DFT results

According to r2SCAN+rVV10, the reaction Hf* + F* + HCl(g) → HfCl* + HF(g) at a top Hf atom (originally bonded to 6 F; already out on the surface, 6.3 Å from its lattice site) on fluorinated monoclinic HfO2(-111), with 18.3 F per nm² (in a rebuilt form of the surface, 1.31 nm² cell) (remark: not checked against measurements; the surface has many rebuilt forms, and lower ones may exist; the surface is metastable, as it has a lower form) has a reaction energy of the ligand uptake step of 0.22 eV.
According to rev-vdW-DF2//r2SCAN+rVV10, the reaction Al* + pyridine(g) → Al(py)* (py = pyridine) at a top Al atom (originally bonded to 6 F) on α-AlF3(01-12) at its sixfold-coordinated site (A = 1.92 nm² per surface cell) (remark: not checked against measurements; a state may be metastable) has a reaction energy of the ligand uptake step of -1.74 eV.